harmonic transition-state theory on rev-vdW-DF2 gives the reaction CH3CH2I* → CH3CHI* + H* on Mo(110) precovered with 1.8 CH2CHCHCH2 per nm² (1.12 nm² cell) (remark: this method missed its lab check on clean surfaces' barriers; the layer has a lower arrangement that the search missed; any barrier to entering the layer is left out; only an estimate, as no saddle converged; may be too fast, as any rise to the separated fragments isn't counted; a reactant or product has no intact minimum; further bonds break past the saddle) a log10 of the reaction probability per collision from the gas (300 °C, if the layer doesn't block it) of 0.0.
harmonic transition-state theory on RPBE//rev-vdW-DF2 predicts that the reaction Rh(Me-amd)(CO)2* → Rh(Me-amd)(CO)* + CO* on Rh(111) precovered with 10.2 O per nm² (1.57 nm² cell, Me-amd: N,N'-dimethylacetamidinate) (remark: may be too fast, as any rise to the separated fragments isn't counted) has a log10 of the reaction probability per collision from the gas (300 °C, if the layer doesn't block it) of -18.3.
harmonic transition-state theory on RPBE//rev-vdW-DF2 predicts that the elementary step HCOOH* → COOH* + H* on the Ru(0001) surface precovered by 1.9 chd nm⁻² (1.59 nm² cell, chd: 1,3-cyclohexadiene) (remark: any barrier to entering the layer is left out) has a log10 of the reaction probability per collision from the gas (300 °C, if the layer doesn't block it) of -8.6.
harmonic transition-state theory on r2SCAN+rVV10//rev-vdW-DF2 predicts that the reaction Ir(EtCp)(chd)* → Ir(cyclo[CH2CHCHCHCHCH])(EtCp)* + H* on Ir(111) precovered with 1.2 (EtCp) per nm² (1.61 nm² cell, chd: 1,3-cyclohexadiene) (remark: the same calculation in rev-vdW-DF2 missed its lab check on clean surfaces' barriers; any barrier to entering the layer is left out; may be too fast, as any rise to the separated fragments isn't counted) has a log10 of the reaction probability per collision from the gas (300 °C, if the layer doesn't block it) of -0.1.